First-principles data

Calculations on the gas-phase dissociation AlH2(NEt2)⁻ → AlH2 + NEt2⁻ with ωB97M-V//ωB97X-D3(BJ) (remark: not checked against measurements; the ion is at best metastable) yield a dissociation energy at 0 K of 3.26 eV.
With HSE, we obtain for an interstitial H2 molecule in a-InGaO with In:Ga = 1:1 (Fermi level at the conduction band minimum, against H2 gas) (remark: a learned potential made the glass; not checked against measurements) a standard deviation over sites beside voids of the formation energy (charge 0, where H2 stays whole) of 0.18 eV.
Calculations on loss of one F atom from adsorbed SiFCH3 to the surface, forming SiCH3* and F*, on Si-terminated Mo3Si(110) with harmonic transition-state theory on rev-vdW-DF2 (remark: this method missed its lab check on barriers) yield a log10 of the forward rate constant in s⁻¹ (200 °C) of 7.5, a log10 of the forward rate constant in s⁻¹ (300 °C) of 8.4, a log10 of the forward rate constant in s⁻¹ (400 °C) of 9.0 and a log10 of the backward rate constant in s⁻¹ (300 °C, per site at unit coverages) of 7.4.
With BEEF-vdW on rev-vdW-DF2 geometries, we obtain for an ordered monolayer of the thiol C6H5F9S (R-SH → RS* + H*, R = 1H,1H,2H,2H-perfluorohexyl, H* on a surface anion) on clean monoclinic HfO2(-111) (2.29 molecules per nm², 1 per cell) (remark: not checked against measurements) a reaction energy per molecule (from the uncoated surface and the gas, negative if favourable) of -1.56 eV.
With PBEsol ΔSCF on r²SCAN+rVV10 geometries, we obtain for a surface In atom (bonded to 3 O; 0.9 Å below the adsorbate-free surface's top heavy atom) beside reacted AlMe2Cl (split into CH3AlCl (on O) and CH3 (on O)) on clean amorphous InGaZnO4 (coverage 0.86 per nm²) (remark: its lab check passed, but had no case like this; one small patch, and a learned potential made the glass; its calibration, in a metal, may not carry over; other products may be lower) a core-level In 3d5/2 binding energy (from the vacuum level of the adsorbate-free surface, calibrated to one measured line) of 450.80 eV.
Calculations on interstitial Zn in As2Se3 (C2/m) with DD-RSH-CAM (remark: a lower state may be missing; this method missed its lab check) yield a transition level above valence band (+2/0) of 0.51 eV and a transition level below conduction band (+2/0) of 0.43 eV.
With rev-vdW-DF2, we obtain for the reaction CFCO* → CCO* + F* on Cu(111) (remark: this method missed its lab check) an activation barrier from the adsorbed reactant of 0.33 eV.
With LDA on r²SCAN+rVV10 geometries, we obtain for a vacuum-separated Hf0.5Zr0.5O2 (010) slab containing 4 cation planes and constructed from the non-centrosymmetric orthorhombic structure (space group Pca2_1) (polar axis c, Hf and Zr in alternate planes, with 2 H2O taken up on each face per 27 Å² cell) (remark: not checked against measurements) an energy relative to the bulk monoclinic (P21/c) phase and free H2O at 0 K of -131.8 meV per cation and an energy of the crystal that it was cut from relative to the bulk monoclinic (P21/c) phase of 43.3 meV per cation.
With r²SCAN+rVV10, we obtain for Sr-doped polar orthorhombic HfO2 (Pca2₁) with Sr on 6.25% of cation sites and charge-compensating vacancies on 3.12% of O sites ((111) film at 0% biaxial strain, one quasi-random Hf30Sr2O62 cell) (remark: not checked against measurements) a mean static permittivity (at fixed strain) of 21.2, a static permittivity normal to the film (at fixed strain) of 22.0, a mean optical permittivity of 4.62, a static permittivity along the long axis a (at fixed strain) of 19.5, a static permittivity along b (at fixed strain) of 21.6 and a static permittivity along the polar axis c (at fixed strain) of 22.5.
With rev-vdW-DF2, we obtain for an ordered monolayer of the phosphonic acid C12H24F3O3P (R-PO(OH)2 → RPO3H* + ½ H2, R = 12,12,12-trifluorododecyl) on bare (110)-oriented tungsten surface (4.04 molecules per nm², 2 per cell) a number of gauche bonds in the tails of 0 per cell, a mean number of bonds to the surface of 3 per molecule and a mean bond length from the molecule's O to the surface's W of 2.29 Å.
Calculations on the reaction MoO2(acac)2 → MoO2(acac)* + acac* (MoO2(acac)2 = bis(acetylacetonato)dioxomolybdenum) on amorphous WO3 with 4.1 OH/nm² (model of the native oxide on W) (1.46 nm² cell) with ωB97M-V//r²SCAN+rVV10 (remark: not checked against measurements; one patch of a glass that a learned potential made) yield a reaction energy (from the separated reactants to the adsorbed products) of -1.87 eV.
With transition-state theory on rev-vdW-DF2//r²SCAN+rVV10 (no better than guessing on published processes), we obtain for the initial uptake of Mo(C6H6)2 after the inhibitor (dimethylamino)trimethylsilane (100 Pa; a layer with a one-molecule gap in each cell wherever it stays) on bare TiN(100) versus amorphous SiO2 with 4.1 OH per nm² (precursor at 10 Pa) (remark: this method missed its lab check on sticking probabilities; first steps on ideal surfaces, not a film's selectivity; one patch of a glass that a learned potential made; the limits are for a further step that takes 1 s or no time; the slab has a lower form; this approach missed its lab check on selectivity; uptake on SiO2 is rough) a lower limit of log10 of the uptake rate on TiN(100) over that on SiO2 (250 °C) of 11.5 and a upper limit of log10 of the uptake rate on TiN(100) over that on SiO2 (250 °C) of 12.7.